DFT results

r2SCAN+rVV10 predicts that the polar Pca2₁ phase of HfO2 with 3.12 cat.% Sr and compensating vacancies on 1.56% of O sites ((001) film, biaxial strain ε = -2%, one Hf31SrO63 quasirandom cell, lowest-lying unconstrained +P to −P path found, 32 f.u.) (remark: not checked against measurements; the path passes a structure below both polar states) has a ferroelectric switching barrier of 30.0 meV per formula unit.

scalar-relativistic r2SCAN predicts that the Sn–Os pair (neutral atoms, isolated) (lowest unrestricted SCF solution located) has a net number of unpaired spins at a separation of 1.8 Å of 2, a net number of unpaired spins at a separation of 2 Å of 2 and a net number of unpaired spins at a separation of 2.2 Å of 2.

transition-state theory on r2SCAN+rVV10 gives the reaction MoOF3* + H2 → MoHF3(OH)* on methylated amorphous SiO2 (a model of SiOCH), with 2.8 Si-CH3 and 1.4 OH per nm², carrying the product of O-H* + MoOF4 → O-MoOF3* + HF (1.45 nm² cell, gas at 10 Pa) (remark: not checked against measurements; one patch of a glass that a learned potential made; the adsorbed and transition states count from slightly different forms of the surface; the product can fall back, so it assumes a further step that takes 1 s; the reference surface relaxed to a lower form; the slab may have a lower form; with estimated vibrations) a log10 of the site-normalised net rate (s⁻¹) at 150 °C, parallel reactions not considered of -24.4, a log10 of the site-normalised net rate (s⁻¹) at 250 °C, parallel reactions not considered of -22.0, a log10 of the site-normalised net rate (s⁻¹) at 350 °C, parallel reactions not considered of -20.3 and a log10 of the site-normalised net rate (s⁻¹) at 450 °C, parallel reactions not considered of -19.2.

r2SCAN+rVV10//rev-vdW-DF2 predicts that the C2H4 adsorbate on Co(0001) (remark: the same calculation in rev-vdW-DF2 missed its lab check on binding energies) has an adsorption Gibbs free energy ΔG_ads(T, p) at T = 200 °C and p = 10 Pa, harmonic approximation of -0.14 eV, an adsorption Gibbs free energy ΔG_ads(T, p) at T = 300 °C and p = 10 Pa, harmonic approximation of 0.10 eV and an adsorption Gibbs free energy ΔG_ads(T, p) at T = 400 °C and p = 10 Pa, harmonic approximation of 0.35 eV.

r2SCAN meta-GGA predicts that a free-standing 0.61 nm thick (111) film of CoSi2 in Fm-3m (6 atomic layers, both faces Si-terminated and cut 0.77 Å above the next Co layer, with 8.2 Cl atoms/nm² adsorbed in an ordered layer on the top face, 300 K, current along [10-1]) (remark: not checked against measurements) has a ballistic conductance per unit width at E − EF = -0.2 eV of 5.20 G₀/nm, a ballistic conductance per unit width at E − EF = -0.1 eV of 4.69 G₀/nm, a ballistic conductance per unit width at E − EF = +0.1 eV of 3.44 G₀/nm and a ballistic conductance per unit width at E − EF = +0.2 eV of 3.26 G₀/nm.

harmonic transition-state theory on r2SCAN+rVV10//rev-vdW-DF2 gives the reaction Rh(C2H4)2(acac)* + H* → Rh(C2H4)2* + Hacac* on Rh(211) (Hacac: acetylacetone (enol), acac: acetylacetonate) (remark: the same calculation in rev-vdW-DF2 missed its lab check on barriers; only an estimate, as no saddle converged; the slab's lower magnetic state isn't used) a log10 of the forward rate constant in site⁻¹ s⁻¹ at 200 °C and unit coverages of -0.6, a log10 of the forward rate constant in site⁻¹ s⁻¹ at 300 °C and unit coverages of 2.0 and a log10 of the forward rate constant in site⁻¹ s⁻¹ at 400 °C and unit coverages of 3.9.

B2GP-PLYP-D3(BJ)//ωB97X-D3(BJ) gives the gas-phase dissociation SiEtCl → SiCl + C2H5 (remark: not checked against measurements) a BDE at 0 K of 2.88 eV.

r2SCAN ΔSCF predicts that a C atom occupying an O lattice site in baddeleyite-type HfO2 (charge -2, on the O site with 4 Hf at 2.14 to 2.25 Å, atom: O with 3 Hf at 1.99 to 2.17 Å, 2.6 Å from the defect) (remark: such values missed their lab check) has a ΔEB(O 1s) relative to the same site in the perfect lattice of -0.77 eV, an O 1s BE shift referenced to the mean over O sites in the pristine host of -1.02 eV, an initial-state O 1s binding-energy shift with respect to the corresponding site in the pristine crystal of -0.69 eV and a final-state relaxation contribution to the O 1s BE shift from the perfect-lattice value at the same site of -0.08 eV.

LC-ωPBE-D3(BJ)/SMD//B3LYP-D4 gives the breaking of the Ge-Si bond in a cluster model of SiGe, Ge(SiH3)(OH)2-SiH3, on reaction with NH2O⁻ in the aqueous phase (associative pathway, 3 additional explicit waters, etchant concentration 1 mol/L) (remark: this method missed its lab check; ωB97M-V's barriers for Ge and SiGe are far above those from measured etch rates) an activation free energy at 25 °C (largest rise from the reactants or any earlier minimum) of 93.2 kJ mol⁻¹ and a log10 of the Eyring rate constant per bond (s⁻¹) at 25 °C and 1 M etchant of -3.5.

r2SCAN meta-GGA gives a H–O defect pair (H_i–O_i) in monoclinic InGaZnO4 in P2/m (Ga and Zn ordered in rows, charge +1, C1 symmetry, atom: the defect's O, with 1 O, 1 Ga and 1 In as neighbours) an on-site force constant along the stiffest axis (all other atoms fixed) of 30.1 eV/Å², an on-site force constant along the intermediate principal axis (all other atoms fixed) of 20.9 eV/Å² and an on-site IFC (softest axis, other atoms fixed) of 2.46 eV/Å².

CCSD(T)//ωB97X-D3(BJ) gives the vapor-phase elimination of atomic F from CHFCl to give CHCl (remark: not checked against measurements; a ground state's spin is unsure; spin-contaminated) a BDE at 0 K of 4.78 eV.

rev-vdW-DF2//r2SCAN+rVV10 gives the etch step (*N)2SiF2 + CH2F2(g) → (*N)SiF3 + *N(CH2F) (CH2F2 breaking the Si-N back bond; once the site has reacted with 1 HF; the site also has a dative bond to *NH2) on (0001) surface of β-Si3N4 with 6.0 NH2 nm⁻² and 6.0 NH nm⁻² (1.50 nm^2 surface supercell) (remark: r2SCAN+rVV10 missed its lab check on barriers) a ΔE‡ relative to the adsorbed state of 2.67 eV, a ΔETS (relative to the separated reactants) of 2.33 eV and a barrier height for the reverse reaction of 2.30 eV.

r2SCAN meta-GGA predicts that Tl2PdSe2 in Pbam (axes c < a < b) (remark: without dispersion, so weakly bound layers or chains may lie too far apart) has a lattice parameter along the a axis of 6.117 Å, a b of 11.523 Å and a c-axis length of 3.709 Å.

LAK on r2SCAN geometries predicts that an O atom (neighbours Ga at 1.85 Å (which has 4 O), Ga at 1.86 Å (4 O), In at 2.30 Å (6 O); 2.38 Å from the defect) at an O vacancy (charge 0; the missing O was bonded to 1 In and 3 Ga; nearest metals Ga at 1.4 Å, Ga at 1.5 Å, Ga at 2.4 Å, In at 2.4 Å and Ga at 3.2 Å) in amorphous phase of In-Ga-Zn-O with 1:3:2 cation stoichiometry (remark: such values missed their lab check; a learned potential made the glass) has a ¹⁷O quadrupole coupling C_Q (eQV_zz/h) of 5.39 MHz and an asymmetry ηQ of the quadrupole coupling tensor of 0.45.

CCSD(T)//ωB97X-D3(BJ) predicts that the gas-phase ion-pair formation e⁻ + Al(NEtMe2) → Al⁻ + NEtMe2⁺ + e⁻ (remark: not checked against measurements) has a thermodynamic energy threshold E_thr at 0 K of 7.92 eV.

B2GP-PLYP-D3(BJ)//ωB97X-D3(BJ) predicts that the gas-phase dissociation GaH2(SiMe3) → GaH(SiMe3) + H (remark: not checked against measurements) has a BDE at 0 K of 3.22 eV.

r2SCAN meta-GGA gives an O atom (neighbours Zn at 1.94 Å (which has 4 O), Zn at 1.97 Å (4 O), In at 2.13 Å (6 O); 2.43 Å from the defect) at an O vacancy (charge +2; the missing O was bonded to 4 In; nearest metals In at 2.1 Å, In at 2.3 Å, In at 2.3 Å, In at 2.6 Å and Zn at 3.0 Å) in amorphous In-Zn oxide (In:Zn = 1:1) (remark: not checked against measurements; a learned potential made the glass; without the cell's charged background, about 0.2 eV higher per unit of positive charge; with the core hole its sign may differ) an O 1s binding energy shift in the initial-state approximation, relative to the O mean in the pristine film of -0.53 eV and an initial-state ΔBE(O 1s) vs. the same atom without the defect of -0.44 eV.

ωB97X-D3(BJ) gives the reactant complex of the gas-phase reaction CoCp(CO) + Si(CH3)(OSiH3)3 → Co(Si(OSiH3)3)(CH3)Cp(CO) (triplet; second reactant: a molecular model of a methyl; surface modeled: a low-k organosilicate) an entropy relative to the separated reactants at 298 K and 1 bar of -177.4 J/(mol K), a Co···O separation in the additional bonding contact between the reactants of 2.28 Å, a Co-O Mayer bond order (extra bond between the reactants) of 0.14, a Hirshfeld charge of the first reactant fragment of -0.09 e and a net unpaired spin population on the atoms from the first reactant of 1.94.

CCSD(T)//PBE0-D3(BJ) gives the gas-phase reaction In(OtBu) → In + OtBu (remark: not checked against measurements; spin-orbit coupling is treated only roughly) a bond dissociation energy at 298 K (as an enthalpy) of 347.0 kJ mol⁻¹.

rev-vdW-DF2 gives atomic Si on the Si-terminated TaSi2(10-12) surface (cell cross-section 1.53 nm^2) (remark: the surface itself rearranges; at best metastable in rev-vdW-DF2) a surface work function at 15.7 adsorbates/nm² of 4.69 eV and a mean Bader charge per adsorbate at 15.7 per nm² of -0.04 e.

HSE06 hybrid DFT gives a Zr atom (bonded to 7 O at 2.03 to 2.80 Å; 4.9 Å into the amorphous Hf0.5Zr0.5O2 from the interface) in a stack of amorphous Hf0.5Zr0.5O2 film on amorphous SiO2 (remark: one small model of the interface) a net charge on Zr from ground-state IAO population analysis of 1.59 e.

scalar-relativistic r2SCAN gives the Be–Mo pair (neutral atoms, isolated) (lowest unrestricted SCF solution located) (remark: spin-contaminated, so the true ground state's may differ) a net number of unpaired spins at a separation of 1.2 Å of 2, a net number of unpaired spins at a separation of 1.6 Å of 4 and a net number of unpaired spins at a separation of 1.8 Å of 4.

rev-vdW-DF2 predicts that the surface reaction chain-C6(ads) → CCCCC(ads) + C(ads) on the Al-terminated (110) surface of Al3Ta (chain-C6: a chain of bare carbon atoms) (remark: not checked against measurements) has a ΔE of reaction with adsorbates at infinite separation of 0.79 eV.

HSE06 (partly with r2SCAN force constants) + T-matrix and Boltzmann transport gives an Y atom occupying a Ga lattice site in corundum-type Ga2O3 (direction-averaged, at a neutral defect density of 1e20 cm^-3) (remark: the same calculation in r2SCAN missed its lab check) a κ_lat(200 K) of 21.0 W/m-K, a κ_lat(400 K) of 9.77 W/m-K and a κ_lat(600 K) of 6.57 W/m-K.